At the r2SCAN level, GaPO4 [Cc] shows a gap slope with pressure of 30.6 meV/GPa, a computed gap slope with log volume of -1.00 eV and a hydrostatic bulk modulus of 32.7 GPa. According to r2SCAN, recoil-free γ-ray resonance absorption by ruthenium-99 in SnPtRu2Sc4 [R-3m] has an isomer shift against Ru metal (Ru) of -0.15 mm/s, a quadrupole coupling (Ru) of -0.06 mm/s, a field gradient Vzz (Ru) of -0.75 ×10²¹ V/m² and a field gradient's asymmetry (Ru) of 0.00. According to r2SCAN, Pt2Rh3La [P6/mmm] has a mean Bader charge (La) of 1.71 e, a mean Bader charge (Rh) of -0.18 e and a mean Bader charge (Pt) of -0.59 e. According to r²SCAN+rVV10, C20H18N4NiO6 [P-1] has an electrons per atom (filled shells, N 2p) of 3.4, a band centre from the valence band top (filled shells, N 2p) of -5.46 eV, an electrons per atom (filled shells, H 1s) of 0.6, a band centre from the valence band top (filled shells, H 1s) of -6.52 eV, an electrons per atom (filled shells, Ni 3d) of 8.2 and a band centre from the valence band top (filled shells, Ni 3d) of -1.33 eV.